With HSE06, we obtain for ordered Mg0.75Hg0.25O (No. 31) a computed E_gap of 2.60 eV.
Calculations on ordered Mg0.2Zn0.8Te (No. 156) with r2SCAN yield a computed E_gap of 1.80 eV.